DFT results

At the DFT-r2SCAN level, GaV(BO3)2 (R-3, No. 148) shows a cell volume per atom of 8.8 Å³ per atom.